formula, space group, system, method, remark, ionization potential [eV]
In4Al3GaS6Se2, -, sheet, HSE06@PBE, doubtful, 6.79
SrBiO₃ (11-20) surface, No. 148, 12.2 Å slab, PBEsol, -, 5.12
ordered In₀.₆Al₀.₄Sb (100) surface, No. 119, 4.5 Å slab, HSE12s, -, 5.21
Cs2PtHgBr6, I4/mmm, "(100) surface, 3.9 Å film", PBEsol, -, 5.40
LaYO4, Cm, "(010) surface, 7.9 Å film", HSE06, -, 4.84
Na₂PtS₂ (010) surface, No. 71, 16.5 Å slab, mTASK, -, 4.70
Lu₄Hf₃O₁₂ (100) surface, No. 2, 12.0 Å slab, PBEsol, -, 5.64
Y2CI2, -, sheet, vdW-DF2, -, 5.42